Calculated properties

Formula, Symmetry, Theory, γ_surf [J/m2]
triclinic Pt₃Hf₃Re₈Se₁₂S₁₆ (011) surface, "P-1, triclinic", r²SCAN+rVV10, 0.97